Calculated properties

According to CCSD(T)//ωB97X-D3(BJ), the gas-phase reaction e + SeOF → SeF + O⁺ + 2e (remark: not checked against measurements) has an Eth (thermochemical, 0 K) of 17.84 eV. According to r²SCAN-D4//ωB97X-D3(BJ), the gas-phase dissociative electron attachment e⁻ + NEtMe2 → CH3N(CH2)CH2CH3 + H⁻ (parent molecule: ethyldimethylamine) (remark: not checked against measurements) has an Eth (thermochemical, 0 K) of 3.02 eV. At the optB88-vdW//rev-vdW-DF2 level, the reaction Ru(C2H5)Cp(CO)2* + O* → Ru(C2H5)(CO)2* + cyclo[CH(O)CHCHCHCH]* on Ru(10-15) (remark: this method puts whole depositions too far uphill) shows a reaction energy for separately adsorbed reactants and products of -0.44 eV. At the DFT-r2SCAN level, a tin atom occupying an aluminum lattice site in w-aluminum nitride (net spin 1 μB at charge 0 and 0 μB at charge -1) (remark: one charge is never the lowest (negative U)) shows a mass-weighted structural difference ΔQ = (Σ mi ΔR_i²)^½ between charge states 0 and -1 of 3.47 amu^½ Å and a largest atom displacement on changing charge state, 0/-1 of 0.59 Å.